1. rhombohedral RbFeO<sub>3</sub> in R-3m, No. 166: hybrid DFT (HSE06) V/N 13.9 Å³/atom
2. TiVTaC3 in Imm2: DFT (r2SCAN) V/N 10.1 Å³/atom